SrLaInO4 in Pca21, (100) surface
functional: r2SCAN
surface energy: 0.9 J/m²

γ-Zn3(PO4)2(011) in P21/c
functional: r2SCAN
surface energy: 0.6 J/m²

tetragonal Fe3CoAl4(001) in P4/mmm
functional: r2SCAN
surface energy: 2.7 J/m²

rhombohedral Mg2GaSbO6(10-17) in R3
functional: r2SCAN
remark: may be polar
surface energy: 1.4 J/m²

La2Pd2O5 in P42/m, (110) surface
functional: r2SCAN
surface energy: 1.3 J/m²

D019 Fe3Sn in P63/mmc, (11-20) surface
functional: r2SCAN
surface energy: 1.4 J/m²

tetragonal SmNi4As2(110) in P42/mnm, non-spin-polarized
functional: r2SCAN
surface energy: 1.5 J/m²

TaRu2 in Pnma, (001) surface
functional: r2SCAN
surface energy: 2.9 J/m²